Simulation summary

At the r2SCAN level, Al substituting for Ru at the (110) antiphase boundary in RuAl intermetallic [Pm-3m, no. 221] (R = 1/2[1-11], after in-plane sliding away from the ideal structure) (remark: not checked against measurements; the reference site may not be converged) shows an E_seg at the site nearest the fault plane, negative for binding of 0.073 eV and a ΔE_seg (most favorable site near the fault, negative = segregation favored) of -0.014 eV.
At the PBEsol on r²SCAN geometries level, lithium on the zinc site at the (10-10) inversion domain boundary (IDB*) in zinc oxide ZnO [P63mc, no. 186] (charge state -1) (remark: not checked against measurements) shows an E_seg at the site nearest the fault plane, negative for binding of -0.058 eV.
At the transition-state theory on ωB97M-V//r²SCAN+rVV10 level, Mo(CO)6 adsorbed on a full inhibitor layer of acetic acid (bound by AcOH + OH* → C2H3O2* + H2O; 5.4 per nm²), less one molecule per cell, on amorphous Al2O3 surface with an OH density of 7.2 nm⁻² (lateral cell area: 1.11 nm²) (remark: not checked against measurements; one patch of a glass that a learned potential made; the reference layer relaxed to a lower form; the slab has a lower form; with estimated vibrations) shows an Arrhenius E_des for intact molecular desorption at 250 °C of 0.68 eV, a log10 of the rate constant for non-dissociative desorption in s⁻¹ at 150 °C of 8.3, a log10 of the rate constant for non-dissociative desorption in s⁻¹ at 250 °C of 9.9 and a log10 of the rate constant for non-dissociative desorption in s⁻¹ at 350 °C of 10.9.
According to r2SCAN, an O atom (bonded to 1 In and 2 Zn at 1.84 to 2.09 Å) in amorphous 2:1:3 indium-gallium-zinc oxide (quenched sample no. 2, free of defects) (remark: such values missed their lab check; a learned potential made the glass) has a ¹⁷O quadrupole coupling constant (C_Q) of 5.56 MHz and an EFG asymmetry parameter η of 0.47.
According to r2SCAN, heavily doped GaAs (F-43m) with 1.56% substitution of Ga by Mg ([Mg] = 3.4×10²⁰ cm⁻³) (periodic dopants in charge state q = 0, undoped lattice parameters from r2SCAN, w/o SOC) (remark: the same calculation in HSE06 missed its lab check) has a doping-induced increase in optical bandgap of 0.282 eV, an optical m* for p-type carriers of 0.411 m0 and a bare plasma frequency ωp of 1.07 eV.
According to PBEsol, polar orthorhombic (Pca21) ZrO2 ((001) film at -2% biaxial strain, single domain, axis 1 the long one and 3 along the polarization as counted from fluorite) (remark: not checked against measurements) has a piezoelectric stress coefficient e33 of -0.90 C/m², a piezoelectric stress coefficient e31 of -0.82 C/m², a piezoelectric stress coefficient e32 of -1.88 C/m², a piezoelectric stress coefficient e15 of -0.06 C/m² and a piezoelectric stress coefficient e24 of 0.90 C/m².
According to scalar-relativistic MP2, an isolated pair of neutral Ne and Pb atoms (lowest electronic state found, relative to the separate atoms) (remark: not checked against measurements) has an interaction energy ΔE_int at 0.35 Å of 3438.6 eV, an interaction energy ΔE_int at 0.4 Å of 2417.1 eV, an interaction energy ΔE_int at 0.45 Å of 1741.6 eV, an interaction energy ΔE_int at 0.5 Å of 1275.1 eV, an interaction energy ΔE_int at 0.6 Å of 712.4 eV and an interaction energy ΔE_int at 0.7 Å of 421.2 eV.
According to PBEsol on r²SCAN+rVV10 geometries, anatase-type TiO2 containing 1 oxygen vacancy and 1 Ti-site Sr for every 12 formula units (most favorable arrangement found, P1 symmetry, no external stress, a ≤ b in the ideal anatase frame) (remark: not checked against measurements; the anatase cell is partly reconstructed) has a site-averaged aa component of the Ti Born effective charge tensor of 5.68 e, a bb component of the Born effective charge tensor averaged over Ti sites of 6.14 e, a mean titanium Born dynamical charge along c of 5.31 e, a site-averaged aa component of the Sr Born effective charge tensor of 2.82 e, a bb component of the Born effective charge tensor averaged over Sr sites of 2.51 e and a mean strontium Born dynamical charge along c of 3.01 e.
According to r²SCAN+rVV10, the band of the Hf-N stretch of N bonded to two C and Hf (mixed with the skeletal bend at CH2 bonded to C and N; the 3rd highest in wavenumber of 3 such; one mode per cell) at the reacting site after the step O-H* + Hf(NEtMe)4 → O-Hf(NEtMe)3* + HNEtMe on Ge(100)-(2×1), with one OH and one H on each dimer, and every OH on the same side of the row (1.3 nm² cell) (remark: the product may have lower forms) has an average bond length for the stretching mode of 2.082 Å, an axial component of the bond's Cartesian interatomic force constant of 14.4 eV/Å² and a share of the assigned vibration in the band of 29 %.
According to LAK ΔSCF on r²SCAN geometries, an O atom (neighbours Ga at 1.85 Å (which has 4 O), Zn at 1.99 Å (4 O), Zn at 2.04 Å (4 O), Zn at 2.22 Å (4 O); 2.37 Å from the defect) at interstitial H (charge -1; as H on metal; nearest metals Zn at 1.7 Å, In at 1.9 Å, Zn at 2.3 Å, Zn at 2.9 Å and Ga at 3.1 Å) in amorphous In-Ga-Zn oxide (In:Ga:Zn = 1:1:2) (remark: not checked against measurements; a learned potential made the glass; usually not the lowest form at this charge; includes a lasting rearrangement of the glass; without the cell's charged background, about 0.2 eV higher per unit of positive charge) has a ΔEB(O 1s) with respect to the pristine-film O average of -0.22 eV.
According to r²SCAN+rVV10, gadolinium-doped tetragonal HfO2 (space group P42/nmc) with Gd on 6.25% of its cation sites and compensating vacancies on 1.56% of its O sites (coherent with the (001) plane of the polar phase at 0% biaxial strain, in its own most stable orientation, one SQS supercell (Hf30Gd2O63)) (remark: the tetragonal cell is distorted, and is tetragonal only on average) has a cell volume divided by the number of cation sites of 33.64 Å³ and a mean of the two in-plane normal stresses (positive in tension) of 0.4 GPa.
At the rev-vdW-DF2 level, SiH4* dissociation to SiH3* + H* on Br/Mo(110) with 3.6 Br atoms/nm² (simulation cell of 1.12 nm² in the surface plane) (remark: not checked against measurements; an adsorbed state may be short-lived; it may split as it lands) shows a ΔE_rxn (species adsorbed separately) of -0.52 eV.